First-principles data

According to r²SCAN+rVV10 shifted to the HSE06 gap, orthorhombic thallium uranium sulfide Tl2US4 (Pbam) has a calculated E_onset − Eg of 0.30 eV, a photon energy at which the direct absorption coefficient reaches 10 μm⁻¹ of 2.12 eV, an α at 589 nm (direct transitions only) of 8.6 per μm and a limiting efficiency of a 0.5-micrometre-thick solar cell based on the direct absorption spectrum of 25.4 %.

At the hybrid DFT (HSE06) level, tetragonal cerium yttrium nitride Ce4YN5 (I4/mmm) shows a calculated VBM–CBM gap of 0.00 eV.

At the DFT (r2SCAN) level, trigonal calcium zinc oxide CaZn7O8 (P3m1) shows an in-plane electron effective mass m*ab of 0.24 m_0 and an electron effective mass along c of 0.25 m_0.

According to r²SCAN+U+rVV10, rhombohedral sodium lead manganese bromide Na2PbMnBr6 (R3) has a splitting between the top valence band and the next same-spin band of 0.12 eV.